Computed values

triclinic YInGeSiO7 (P1), (001) plane strained biaxially by +2%; PBE; lattice constant a 4.962 Å; length of lattice vector b 5.732 Å; c-axis lattice parameter 5.607 Å; ρ_calc 4.606 g/cm^3; average nearest-neighbor distance 1.797 Å; d_min(Ge–first shell) 1.762 Å
tetragonal Sr2ZrTaO6 (P4/mmm); PET-OMat-S (machine-learned potential); lowest zone-center optical phonon frequency (negative if imaginary) 45.48 1/cm
NbWC (P3m1); PBEsol; lattice constant a 3.078 Å; c-axis lattice parameter 4.754 Å; ρ_calc 12.29 g/cm^3; average nearest-neighbor distance 2.133 Å; d_min(Nb–first shell) 2.167 Å; distance from Nb to its farthest first-shell neighbor 2.167 Å
alpha-Ga, uniaxial strain ∥ [010]: -2%; LDA; density of states within about 0.2 eV of the Fermi energy 0.235 states/eV per atom; average vF 7.966 10⁵ m/s; strain energy 2.759 meV atom⁻¹; uniaxial normal stress (compression negative) -1.931 GPa
orthorhombic CaCeCuO4 (Aem2); PBEsol (remark: doubtful: it includes the strain energy of another functional's geometry); formation energy from the elements -2.39 eV/atom
hexagonal SrHfCu10 (P6/mmm), (10-10) plane strained biaxially by -1.5%; LAK; average volume per atom 15.0 Å³/atom
fcc Co; WC; total magnetic moment per atom 1.55 Bohr magnetons per atom; vs experiment: saturation moment per atom = 1.753 μB (fcc, 0 K)
tetragonal HfSnO4 (P-4m2), external pressure of 5 GPa; GW (G₀W₀@PBE); computed smallest valence-to-conduction band gap at the same k-point 3.535 eV